Calculated properties

Task: estimate the DFT (LDA) result for NbMoSe3Te [P3m1, No. 156].
Answer: D(E) averaged from about 0.2 eV below to about 0.2 eV above E_F 0.503 states/eV per atom

Task: estimate the LDA (VWN) result for LaYSb2 [P4/mmm].
Answer: D(E) averaged from about 0.2 eV below to about 0.2 eV above E_F 0.131 states/eV per atom